rhombohedral BaTiO3(11-20) with a Na3OCl(110) overlayer / r²SCAN+rVV10 with HSE06 band edges / valence-band edge of the film above that of the substrate: 2.27 eV / conduction-band edge of the film above that of the substrate: 2.26 eV